Computed values

1. Mg3Zn4O7 (C2), neutral Mg vacancy (site 2 of 2), 28-atom cell, from the pure elements: DFT (PBEsol) defect formation enthalpy ΔH<sub>f</sub> 8.22 eV
2. intermetallic Ba<sub>4</sub>Ga (I4/m, No. 87), H<sub>i</sub> (q = 0), Ga-rich case, periodic cell with 25 atoms: BLYP (remark: doubtful: it includes the strain energy of another functional's geometry) defect formation enthalpy ΔH<sub>f</sub> -0.94 eV
3. NbWS<sub>3</sub>Te (Pm, No. 6), Te<sub>W</sub> (q = 0), 36-atom host supercell, chemical potentials taken from the elemental phases: r²SCAN-L (remark: doubtful: it includes the strain energy of another functional's geometry) defect formation enthalpy ΔH<sub>f</sub> 4.00 eV
4. tin silicide SnSi<sub>11</sub> (P31m, No. 157), Cu<sub>i</sub> (q = 0), Sn-rich case, periodic cell with 36 atoms: r2SCAN meta-GGA (remark: doubtful) defect formation enthalpy ΔH<sub>f</sub> 1.55 eV
5. tungsten cobalt nickel silicide WCo<sub>4</sub>NiSi<sub>9</sub> (R3m, No. 160), Ni<sub>i</sub> (q = 0), 45-atom host supercell, chemical potentials taken from the elemental phases: DFT (PBEsol) defect formation enthalpy ΔH<sub>f</sub> -0.12 eV
6. potassium palladium fluoride K<sub>2</sub>PdF<sub>6</sub> (P-3m1, No. 164), Pd<sub>i</sub> (q = 0), 27-atom host supercell, chemical potentials taken from the elemental phases: AM05 (remark: doubtful: it includes the strain energy of another functional's geometry) defect formation enthalpy ΔH<sub>f</sub> 2.42 eV
7. intermetallic BaMg<sub>2</sub>Ag<sub>4</sub> (I4/mmm, No. 139), Mg<sub>Ag</sub> (q = 0), 28-atom host supercell, chemical potentials taken from the elemental phases: HSE06 hybrid DFT (remark: doubtful: it includes the strain energy of another functional's geometry) defect formation enthalpy ΔH<sub>f</sub> 0.27 eV
8. magnesium platinum germanide Mg<sub>3</sub>Pt<sub>12</sub>Ge (P4/mmm, No. 123), Vac<sub>Pt</sub> (q = 0) (site 3 of 5), 32-atom host supercell, chemical potentials taken from the elemental phases: HSE06 hybrid DFT (remark: doubtful: it includes the strain energy of another functional's geometry) defect formation enthalpy ΔH<sub>f</sub> 1.91 eV
9. magnesium gallium aluminum nitride Mg<sub>3</sub>GaAlN<sub>4</sub> (Cc, No. 9), Ga<sub>Al</sub> (q = 0), 36-atom host supercell, chemical potentials taken from the elemental phases: AM05 (remark: doubtful: it includes the strain energy of another functional's geometry) defect formation enthalpy ΔH<sub>f</sub> 1.78 eV
10. WB4 (P63/mmc), neutral H interstitial, 40-atom cell, W-rich: TPSS (remark: doubtful: it includes the strain energy of another functional's geometry) defect formation enthalpy ΔH<sub>f</sub> 0.84 eV
11. TiCu2Al (P2/m), neutral Al-on-Ti antisite, 36-atom cell, from the pure elements: HSE06 hybrid DFT (remark: doubtful: it includes the strain energy of another functional's geometry) defect formation enthalpy ΔH<sub>f</sub> -0.93 eV
12. AuSnSb2 (I-42d), neutral Au-on-Sb antisite, 32-atom cell, from the pure elements: DFT-LDA (remark: doubtful: it includes the strain energy of another functional's geometry) defect formation enthalpy ΔH<sub>f</sub> 1.40 eV
13. hafnium zirconium sulfide HfZrS<sub>4</sub>, Vac<sub>S</sub> (q = 0) (next to 1 Hf and 2 Zr) in a sheet, 24-atom host supercell, chemical potentials taken from the elemental phases: r²SCAN+D3(BJ)-ATM (remark: doubtful: it includes the strain energy of another functional's geometry) defect formation enthalpy ΔH<sub>f</sub> 3.86 eV
14. intermetallic NiCu<sub>3</sub> (P4/mmm, No. 123), O<sub>i</sub> (q = 0), Ni-rich case, periodic cell with 32 atoms: r²SCAN+rVV10 defect formation enthalpy ΔH<sub>f</sub> 0.39 eV
15. Fe2Zn2OTe3 (P2221), neutral O vacancy, 32-atom cell, from the pure elements: BEEF-vdW (remark: doubtful: it includes the strain energy of another functional's geometry) defect formation enthalpy ΔH<sub>f</sub> 2.34 eV
16. Ti<sub>3</sub>Cr<sub>2</sub>C<sub>2</sub>N<sub>3</sub> (R-3m, No. 166), Vac<sub>N</sub> (q = 0) (next to 3 Cr and 3 Ti), 40-atom host supercell, chemical potentials taken from the elemental phases: MACE-MPA-0 (machine-learned potential) defect formation enthalpy ΔH<sub>f</sub> 1.40 eV
17. tantalum molybdenum nitride Ta<sub>5</sub>MoN<sub>6</sub> (P-6, No. 174), Vac<sub>N</sub> (q = 0), 36-atom host supercell, chemical potentials taken from the elemental phases: DFT (PBEsol) defect formation enthalpy ΔH<sub>f</sub> 2.57 eV
18. indium gallium arsenide InGa<sub>4</sub>As<sub>5</sub> (I-4m2, No. 119), Vac<sub>As</sub> (q = 0) (site 3 of 3), 30-atom host supercell, chemical potentials taken from the elemental phases: r2SCAN meta-GGA defect formation enthalpy ΔH<sub>f</sub> 3.75 eV
19. PdV<sub>2</sub>S<sub>2</sub>Se<sub>4</sub> (C2/m, No. 12), Va<sub>Se</sub> (q = 0) (3-fold site), 27-atom host supercell, chemical potentials taken from the elemental phases: rVV10 defect formation enthalpy ΔH<sub>f</sub> 1.57 eV
20. ScGa3Al2N6 (P-4m2), neutral N vacancy (site 2 of 3), 48-atom cell, from the pure elements: HSE06 hybrid DFT (remark: doubtful: it includes the strain energy of another functional's geometry) defect formation enthalpy ΔH<sub>f</sub> 4.97 eV
21. Mo3VTe8 (Imm2), neutral Mo vacancy (site 2 of 2), 24-atom cell, from the pure elements: r²SCAN+rVV10 (remark: doubtful: it includes the strain energy of another functional's geometry) defect formation enthalpy ΔH<sub>f</sub> 2.46 eV
22. zirconium niobium nitride Zr<sub>4</sub>NbN<sub>5</sub> (R-3m, No. 166), Vac<sub>N</sub> (q = 0) (site 3 of 3), 30-atom host supercell, chemical potentials taken from the elemental phases: PET-OMat-S (machine-learned potential) defect formation enthalpy ΔH<sub>f</sub> 3.26 eV
23. intermetallic RuNi<sub>2</sub>Al<sub>3</sub> (P-3m1, No. 164), Al<sub>Ru</sub> (q = 0), 36-atom host supercell, chemical potentials taken from the elemental phases: MS-PBEl (remark: doubtful: it includes the strain energy of another functional's geometry) defect formation enthalpy ΔH<sub>f</sub> 1.56 eV
24. scandium indium gallium nitride ScIn<sub>6</sub>GaN<sub>8</sub> (Pm, No. 6), In<sub>i</sub> (q = 0), 32-atom host supercell, chemical potentials taken from the elemental phases: HSE06 hybrid DFT (remark: doubtful: it includes the strain energy of another functional's geometry) defect formation enthalpy ΔH<sub>f</sub> 7.04 eV